Calculated properties

Formula	Symmetry	Functional	Remark	Formation energy [eV per atom]	measured
Ti$_{6}$CuPd	#200	r2SCAN+SOC	-	-0.2	-
La$_{2}$PdCu	#38	r2SCAN+rVV10	-	-0.5	-
Sc$_{3}$InO	#221	DFT-r2SCAN	-	-1.6	-
LaTaNbAu$_{2}$	#119	DFT-PBEsol	-	-0.1	-
Cs$_{2}$OsZnC$_{6}$N$_{6}$	#225	MS2	-	-0.1	-
RbMg$_{4}$As$_{3}$	#123	PET-OMat-S (machine-learned potential)	-	-0.6	-
anatase-type SnO$_{2}$	-	DFT (LDA)	doubtful: it includes the strain energy of another functional's geometry	-1.9	SnO2 (cassiterite, P42/mnm): formation enthalpy = -581 kJ/mol (298 K)
Zn$_{6}$SSe$_{2}$Te$_{3}$	#6	r2SCAN-L	doubtful: it includes the strain energy of another functional's geometry	-0.7	-
Ag$_{2}$SO$_{2}$	#43	DFT-r2SCAN	-	0.1	-
CsLaSTe	R3m	DFT-r2SCAN	-	-2.0	-
V2MoRu	Fm-3m	r2SCAN+SOC	-	-0.3	-
CuNi5B6	Cm	PET-OMat-S (machine-learned potential)	-	0.0	-
Ba$_{2}$GaNbO$_{6}$	#225	DFT (LDA)	doubtful: it includes the strain energy of another functional's geometry	-3.1	-
CoFeO$_{3}$	#161	DFT-PBEsol	-	-1.2	-
CaMgSi$_{3}$	#31	DFT (LDA)	-	-0.1	-
AuGeP$_{2}$	#122	MACE-MPA-0 (machine-learned potential)	-	0.0	-
ScGaAl$_{2}$N$_{4}$	#10	DFT-PBEsol	-	-1.2	-
LaOH	F-43m	SevenNet-0 (machine-learned potential)	-	-2.3	-
Ba2MgCd3Ge4	C222	DFT-r2SCAN	-	-0.5	-
Mo$_{3}$S$_{4}$Se$_{2}$	#8	r2SCAN+rVV10	-	-0.7	-
TaZr$_{2}$CN$_{2}$	#44	DFT (LDA)	doubtful: it includes the strain energy of another functional's geometry	-1.7	-
Rb$_{5}$NaS$_{2}$Te	#123	DFT-HSE06	-	-1.0	-
KNO$_{3}$	#155	vdW-DF-cx	-	-1.3	KNO3 (α, orthorhombic, G0_2, Pnma): formation enthalpy = -494.63 kJ/mol (298 K)
Nb$_{4}$WC$_{2}$N$_{3}$	#187	mBEEF	-	-0.8	-